DFT results

Q: What does PBEsol give for the band of the O-H stretch of OH bonded to Hf (the lower in wavenumber of 2 such; one mode per cell) at the reacting site after the step Hf-O-H* + SiH3(NiPr2) → Hf-O-SiH3* + HNiPr2 (earlier: HfCl4 binds at O-H and loses Cl as HCl, then H2O replaces the grafted group's Cl with OH, releasing HCl (three times)) on α-cristobalite SiO₂(101) slab bearing 4.9 single silanols (≡Si-OH) per square nanometer of surface (1.6 nm² cell) (remark: not checked against measurements; the product may have lower forms; rough, from few k-points)?
A: The integrated IR absorption intensity per cell, summed over both in-plane polarisations is 46 km/mol.